Calculated properties

Calculations on an ordered monolayer of the amine C8H19N (R-NH2 → RNH2*, R = octyl) on bare Ni(111) substrate (5.5 molecules/nm², 2 per cell) with optB88-vdW on rev-vdW-DF2 geometries (remark: not checked against measurements; uncertain by about 0.2 μB; not every molecule is bonded to the surface) yield a change in the ferromagnetic slab's spin magnetic moment on monolayer formation of -0.2 μB per molecule.